| Formula | Space group | System | Theory | Remark | Result |
|---|---|---|---|---|---|
| Y₃PtIn₅ | P31m | Hg_In (9-fold site), site fraction 1/15 | PET-OMat-S (machine-learned potential) | - | substitution energy E_sub -0.02 eV |
| KMgH₉C₂O₁₀ | P-1 | neutral Va_H (site 4 of 5), 46-atom supercell | r²SCAN+D3(BJ)-ATM | - | cell spin magnetic moment 1 μ_B; largest single-site spin moment (m_max) 0.425 μ_B |
| ordered MoS₀.₅SeTe₀.₅ | P3m1 | Bi_Te, site fraction 1/4 | DFT (r2SCAN) | doubtful: the moment doesn't fit the electron count, so bands are partly filled on this k-mesh | cell spin magnetic moment 0.748 μ_B; largest single-site spin moment (m_max) 0.128 μ_B |
| MgRu₂Ge₂ | P4/mbm | Au_Ru, site fraction 1/12 | BEEF-vdW | - | average DOS within approximately ±0.4 eV of the Fermi level 0.386 states/eV per atom |
| (110)-oriented barium hexafluorosilicate surface | Fm-3m | 12.1 Å slab | DFT (LDA) | doubtful: it includes the strain energy of another functional's geometry | specific surface energy 0.55 J/m2 |
| (10-11)-oriented Pt₂Sn₅ surface | R-3m | 11.7 Å slab | DFT (r2SCAN) | - | work function Φ 4.29 eV |
| (010)-oriented Ag₆ZnGa₅ surface | C2/m | 8.7 Å slab | hybrid DFT (HSE06) | doubtful: it includes the strain energy of another functional's geometry | specific surface energy 0.67 J/m2 |
| YURh₄B₄C₂ | Cmmm | - | hybrid DFT (HSE06) | - | net magnetic moment μ 0.17 μB/atom |